DFT results

[DD-PBE0 on HSE06 geometries] monoclinic hafnium(IV) oxide, W_Hf–Sr_Hf pair, charge -2, spin 1, about C1 symmetry, nucleus: Sr with 7 O at 2.27 to 2.47 Å, part of the defect, 3.34 Å from the atom with the most spin (remark: the isotropic part lacks core polarization): ⁸⁷Sr Fermi contact constant a = -0.91 MHz, b(⁸⁷Sr) (hyperfine convention A∥ = a + 2b) = -0.14 MHz
[r2SCAN+rVV10] α-cristobalite SiO₂(101) surface with 4.9 single silanol groups per nm², band of the O-H stretch of hydrogen-bonded OH bonded to Si (one mode per cell) at the reacting site after the step O-SiMe3* + MoO2Cl2 → O-MoO2Cl* + SiMe3Cl (earlier: SiMe3(NMe2) binds at O-H and loses NMe2 as HNMe2), supercell cross-section 1.6 nm² (remark: the product may have lower forms): mean length of the bonds involved in the stretch = 0.973 Å, longitudinal Cartesian force constant between the bonded atoms = 43.8 eV/Å², hydrogen-to-oxygen distance in the hydrogen bond = 1.83 Å